| Formula | Symmetry | Case | Theory | Remark | Result |
|---|---|---|---|---|---|
| the reaction MoOI4* → MoI4* + O* on Mo(321) | - | - | harmonic transition-state theory on RPBE//rev-vdW-DF2 | only an estimate, as no saddle converged; further bonds break past the saddle | log10 of the forward rate coefficient in s⁻¹ at 200 °C 11.5; log10 of the forward rate coefficient in s⁻¹ at 300 °C 11.7; log10 of the forward rate coefficient in s⁻¹ at 400 °C 11.8; log10 of the reverse rate constant in s⁻¹ at 300 °C, per site at unit coverages 8.5; log10 of the reactive sticking coefficient at 300 °C 0.0 |
| YAG (Y3Al5O12) | Ia-3d | B on Y's site | HSE06 | - | E_ZPL (electron capture, initial charge +1) 5.24 eV; E_rel (e⁻ capture at q = +1) 1.45 eV; mean energy of the phonons coupled to electron capture by a center of charge +1 67 meV; lower bound on the electron–phonon coupling strength (Huang–Rhys S) for electron capture at defect charge +1 21.6; classical barrier height E_b for radiationless electron capture at defect charge +1 2.49 eV; luminescence band maximum for radiative capture of an electron by the defect with charge +1 3.80 eV |
| AlMe2Cl adsorbed on bare α-quartz SiO2(0001), closed by siloxane bridges | - | intact molecule, surface coverage 0.70 nm^-2 | ωB97M-V//r2SCAN+rVV10 | not checked against measurements | ΔE_ads relative to ½ [Al(CH3)2Cl]2(g) 0.04 eV |
| bare Ir(111) | - | Cl atom (in Cl3Sn; bonded to Sn, and to Ir of the surface; one of 3 alike) of reacted SnCl4 (split into Cl3Sn (on Ir) and Cl (on Ir)), coverage 0.98 per nm² | PBEsol ΔSCF on r2SCAN+rVV10 geometries | its lab check passed, but had no case like this; other products may be lower | Cl 2p3/2 binding energy (referenced to the Fermi level, calibrated to one measured line) 197.82 eV |
| 3C-SiC | - | silicon-site bismuth (BiSi), [defect] = 1×10²⁰ cm⁻³, q = +1, ignoring scattering from mobile carriers | r2SCAN + T-matrix and Boltzmann transport | this method missed its lab check on dopants that give free carriers; the defect's scattering is probably a little low | κ_lat at room temperature with the defect modeled as a pure force-constant perturbation 362 W/m-K |
| O-vacancy defect with 2 added F near the interface of amorphous SiO2 on amorphous InGaZnO4, model 2 | - | 1.3 Å from interface 2 on the amorphous InGaZnO4 side | HSE06 | one site in one model; a lower structure may be missing; not checked against measurements | E_b relative to 2 free F atoms (positive if bound), E_F at the VBM of a-InGaZnO4 4.01 eV; E_bind(2 F) referenced to free atoms, positive for binding, at E_F = midgap of a-InGaZnO4 6.64 eV; E_bind(2 F) referenced to free atoms, positive for binding, at E_F = E_C of a-InGaZnO4 9.26 eV |
| gas-phase dissociative ionization e⁻ + AlCl2(NEt2) → AlCl(NEt2) + Cl⁺ + 2 e⁻ | - | - | ωB97M-V//ωB97X-D3(BJ) | not checked against measurements | reaction threshold energy from thermochemistry at 0 K 18.19 eV |
| zinc-blende AlP | F-43m | Ge on P's site, with the pure elements as reservoirs | HSE06 | not checked against measurements | defect formation energy at mid-gap 2.57 eV; stable charge state q at midgap E_F -1 e; defect formation energy of the +1 charge state for E_F at the valence band edge 2.51 eV; defect formation energy of the 0 charge state for E_F at the valence band edge 2.84 eV; defect formation energy of the -1 charge state for E_F at the valence band edge 3.71 eV |
| polar orthorhombic (Pca21) HfO2 with Al on 12.5% of the cation sites and F on 6.25% of the anion sites | - | zero stress, one Hf28Al4O60F4 special quasirandom structure (SQS) | r2SCAN+rVV10 | a more distorted form of the stress-free polar phase is lower | density 9.708 g/cm3; effective polar phonon wavenumber 296 cm⁻¹ |
| atomic H adsorbed on fluorinated monoclinic HfO2(001), with 7.6 bridging F per nm² | - | coverage 0.95 per nm² | r2SCAN+rVV10 | not checked against measurements; one of several forms of this termination; the surface is metastable, as it has a lower form | electronic adsorption energy ΔE_ads, exothermic negative -0.82 eV; adsorption energy with respect to 1/2 H2(g) 1.51 eV |
| scission of surface-bound CCHCHC(O)CHC into surface-bound CHCHC and CCHCO on Ru(10-15) | - | - | harmonic transition-state theory on r2SCAN+rVV10//rev-vdW-DF2 | the same calculation in rev-vdW-DF2 missed its lab check on barriers | log10 of the forward rate coefficient in s⁻¹ at 200 °C 8.3; log10 of the forward rate coefficient in s⁻¹ at 300 °C 9.2; log10 of the forward rate coefficient in s⁻¹ at 400 °C 9.9; log10 of the reverse rate constant in s⁻¹ at 300 °C, per site at unit coverages 3.9 |
| gaseous [InI3]2 | - | name: indium triiodide dimer | ωB97M-V//ωB97X-D3(BJ) | - | energy change on relaxation and rearrangement of the cation after vertical ionization -0.94 eV; anion relaxation energy (E_relaxed − E_neutral geometry) -1.27 eV |
| a free-standing (101) film of 3 cation layers cut from tetragonal (P42/nmc) ZrO2 | - | indexed on a 3.6 × 3.6 × 5.2 Å cell, with 4 H2O taken up on each face per 45 Å² cell | r2SCAN on r2SCAN+rVV10 geometries | not checked against measurements; sensitive to the arrangement of H | absolute difference in E_vac between the top and bottom surfaces 0.01 eV |
| dimerized Si0.5Ge0.5(100)-(2×1) with all dimer atoms singly capped by hydrogen | - | etch step (*Ge)2(*GeH)SiH + H2O(g) → (*Ge)(*GeH)SiH(OH) + *GeH (H2O breaking the Si-Ge back bond), Si center, neighbors before reaction H (1.49 Å), Ge (2.38 Å), Ge (2.39 Å) and Ge (2.45 Å), scission of the 2.39 Å bond, 1.22 nm² cell | transition-state theory on RPBE//r2SCAN+rVV10 | r2SCAN+rVV10 missed its lab check on barriers; one random arrangement of the alloy | log10 of the reaction rate per free site in s⁻¹ from the gas phase at 1 Torr and 25 °C -23.6; log10 of the reaction rate per free site in s⁻¹ from the gas phase at 1 Torr and 250 °C -12.5; log10 of the reaction rate per free site in s⁻¹ from the gas phase at 1 Torr and 600 °C -6.5 |
| β-Si3N4 | - | carbon-hydrogen pair (C_N–H_i), charge -1, spin 1/2, on the N site with 3 Si at a mean 1.74 Å, about Cs symmetry, nucleus: Si with 4 N at 1.73 to 1.84 Å, with the most spin, mean of 2 alike | PBEsol on HSE06 geometries | this charge is never the stable one | Voronoi atomic spin population ρ 0.194 electrons |
| bixbyite In2O3 | - | indium-site chromium (CrIn), 6-coordinate In site, mean In–O bond length 2.19 Å, spin-only moments 2 μB (charge +1) and 3 μB (charge 0), charge 0 in a higher-lying local minimum | r2SCAN | such values missed their lab check | E_rel (q = +1, from the q = 0 geometry) 0.84 eV; S (q = +1, from the q = 0 geometry) 17; effective phonon energy ħΩ in charge state +1, along the +1/0 configuration coordinate 43 meV; effective phonon energy ħΩ in charge state 0, along the +1/0 configuration coordinate 42 meV |
| fluorosilicate glass (SiOF) with 7 atomic percent fluorine (model composition Si36F8O68) | - | reaction Si-O + H2 → Si-H + H-O of one molecule with one Si-O bond, at one Si–O–Si linkage of 123°, 1.63 Å breaking bond selected for a low-energy final state, target Si bonded to 4 O, leaving O to 2 Si | PBE0-D3(BJ) on r2SCAN+rVV10 geometries | barely checked against measurements; the glass is a bond-switching model; probably about 0.2 eV too low, to judge by coupled cluster on molecules | TS energy (relative to the isolated molecule and bare glass) 2.18 eV; E_act with respect to the molecule's most favorable state next to the bond 2.22 eV |
| gas-phase reaction [Zn(SiMe3)2]2 → 2 Zn(SiMe3)2 | - | - | a collision-limit estimate on ωB97M(2)//PBE0-D3(BJ) | not checked against measurements; the dimer is a loose pair; at the collision or kT/h limit | log10(k∞,max/s⁻¹) at 200 °C 13.0 |
| amorphous phase of In-Ga-Zn-O with 2:2:1 cation stoichiometry | - | O atom (bonded to 1 In, 2 Ga and 1 Zn at 1.84 to 2.24 Å), quenched, defect-free, sample ID 8 | LAK on r2SCAN geometries | such values missed their lab check; a learned potential made the glass | ¹⁷O quadrupolar coupling constant C_Q -2.82 MHz |
| Si(100)(2×1) with two Cl atoms per dimer (one on each Si) | - | etch step (*Si)2(*SiCl)SnCl + HCl(g) → (*Si)2SnCl2 + *SiHCl (HCl breaking the Sn-Si dimer bond; Sn in place of the reacting Si atom), simulation cell of 1.18 nm² | rev-vdW-DF2//r2SCAN+rVV10 | not checked against measurements | adsorption energy ΔE_ads of the unreacted species (more negative = more strongly bound) -0.19 eV; ΔE (separated reactants → product) 0.13 eV |
| loss of one H atom from adsorbed CH3N(C)CH2C to the Ni(111) surface, leaving CH3N(C)CHC* and H* | - | - | rev-vdW-DF2 | not checked against measurements | reaction energy with each species adsorbed separately -0.02 eV |
| monoclinic (P21/c) ZrO2 with La on 6.25% of the cation sites, compensating vacancies on 1.56% of the O sites and uncompensated vacancies on 1.56% of the O sites | - | stress-free, one quasi-random Zr30La2O62 cell | r2SCAN | not checked against measurements | one third of the trace of the static dielectric tensor at fixed strain 21.4; ⟨ε_∞⟩ 5.24; lowest principal low-frequency permittivity at constant strain, electronic plus ionic 17.8; middle principal static relative permittivity at fixed strain 22.3; largest principal static dielectric constant at fixed strain 24.2 |
| a regular Si-N bond near the interface of nitrided SiO2 on the polar faces of 4H-SiC | - | 0.3 Å into the amorphous SiO2 from interface 1, the Si face, (0001), of 4H-SiC against nitrided SiO2, total charge 0, reaction: Si-N + H2 → Si-H + H-N | HISS | one path at one site in one model; not checked against measurements | energy change of the reaction (products minus reactants) 0.66 eV |
| β-Ga2O3 | C2/m | Fe on Ga's site, on the Ga site with 6 O neighbours at a mean 2.00 Å, net spin 4 μB at charge +1 and 5 μB at charge 0 | DD-r2SCAN | the spin is unsure; the carrier changes its orbital on the way; such barriers missed their lab check, and real ones can be far lower | classical electron capture barrier at charge +1 from the configuration coordinate diagram 1.92 eV |
| pristine (001) facet of C54-type TiSi2 | - | C atom (bonded to 3 H and C; one of 2 alike) of intact adsorbed iPrOH, adsorbed at an areal density of 0.64/nm² | r2SCAN ΔSCF on r2SCAN+rVV10 geometries | not checked against measurements; the thin slab distorts; the surface is metastable, as it has a lower form | initial-state part of the C 1s shift (relative to C bonded to 3 H and C in gaseous iPrOH, after adding the adsorbate-free surface's work function) 0.95 eV |
| amorphous phase of In-Ga-Zn-O with 1:1:2 cation stoichiometry | - | Zn atom (bonded to 4 O; 3.85 Å from the defect) at an O vacancy holding two H (charge +2; as one H on metal and a hydroxyl; the missing O was bonded to 1 In and 3 Zn; nearest metals Zn at 2.0 Å, Zn at 2.0 Å, In at 2.1 Å, Zn at 2.4 Å and Zn at 3.6 Å) | r2SCAN | such values missed their lab check; a learned potential made the glass | ⁶⁷Zn quadrupolar coupling constant C_Q 25.4 MHz; asymmetry parameter η of the electric field gradient tensor 0.67 |
| amorphous SiO2 containing one OH for every six silicon atoms (simulated as Si36O75H6) | - | reaction Si-OH + H2O → Si-OH + H2O of one molecule with one Si-OH bond, lowest identified by screening such bonds | PBE0-D3(BJ) on r2SCAN+rVV10 geometries | the same calculation in r2SCAN+rVV10 missed its lab check on reaction energies; the glass is a bond-switching model; an exchange, so it measures only a rearrangement of the glass | ΔE_rxn (vs. free molecule + empty glass, by-product removed to the gas phase, negative = favourable) -0.07 eV |
| As vacancy near where Al2O3 meets the cation-terminated (001) face of In0.5Ga0.5As | - | In0.5Ga0.5As side of interface 2 between the lower cation-terminated In0.5Ga0.5As(001) surface and Al2O3, depth 1.9 Å, site bonded to 2 Ga and 2 In | HSE06 | one site in one model; one charge is only metastable; includes a wider rearrangement of the stack; this method missed its lab check | +1/0 CTL relative to the In0.5Ga0.5As VBM 0.83 eV; energy from the +1/0 defect transition level up to the In0.5Ga0.5As CBM -0.31 eV; thermodynamic charge-state transition energy (+1/0) measured from the valence band top of amorphous Al2O3 2.75 eV; trap level (+1/0) below E_C of a-Al2O3 2.69 eV; +1/-1 CTL relative to the In0.5Ga0.5As VBM 0.74 eV; energy from the +1/-1 defect transition level up to the In0.5Ga0.5As CBM -0.22 eV |
| the reaction CH3CHCH* → CH3CCH* + H* on Rh(211) | - | - | rev-vdW-DF2 | - | C-H bond length in the transition state (breaking bond) 1.47 angstrom; transition-state imaginary-mode wavenumber with immobile slab atoms, sign dropped 687 cm⁻¹; transition-state net Bader charge of the adsorbate -0.26 e; ZPE(TS) − ZPE(reactant state) -0.17 eV |
| near-interface oxygen vacancy in a-Al2O3/a-InGa3Zn2O8 | - | within a-Al2O3, 1.9 Å beyond interface 2, first shell of 2 Al | HSE06 | one site in one model | net spin magnetic moment in charge state +1 1 Bohr magnetons; minimum Al–Al distance across the vacancy (q = +1) 4.07 angstrom; Hirshfeld spin population of the most spin-polarized atom, Al, charge state +1 0.50 Bohr magnetons |
| gaseous CHClI2 | - | name: chlorodiiodomethane | ωB97X-D3(BJ) | - | Hirshfeld charge q(C) -0.09 e; Hirshfeld charge q(H) 0.07 e; Hirshfeld charge q(Cl) -0.03 e; Hirshfeld (stockholder) charge of each I atom 0.02 e |
| WO3 | No. 14 | zinc in an interstitial position (Zn_i) | HSE06 | - | shortest Zn–O separation, defect charge +2 2.06 angstrom; shortest Zn–O separation, defect charge +1 2.05 angstrom |